Simulation summary

Q: What does DD-PBE0 on HSE06 geometries give for Sb on Ga's site in InGaZnO4 [P2/m] (Ga and Zn ordered in rows, charge +1, spin 1/2, about Cs symmetry, nucleus: In with 6 O at 2.15 to 2.27 Å, 3.78 Å from the atom with the most spin) (remark: this charge is never the stable one; the isotropic part lacks core polarization)?
A: The isotropic ¹¹⁵In hyperfine coupling a is 65.7 MHz and the axial ¹¹⁵In hyperfine coupling b (A∥ = a + 2b) is 2.46 MHz.

Q: What does PBEsol on HSE06 geometries give for a vacancy of In in bixbyite In2O3 [Ia-3] (charge +1, spin 1, on the In site with 6 O at a mean 2.19 Å, about C1 symmetry, nucleus: In with 6 O at 2.11 to 2.23 Å, 2.18 Å from the atom with the most spin) (remark: a lower, rearranged state exists; the state is in doubt; the isotropic part lacks core polarization)?
A: The isotropic ¹¹⁵In hyperfine coupling a is -49.5 MHz and the axial ¹¹⁵In hyperfine coupling b (A∥ = a + 2b) is -0.77 MHz.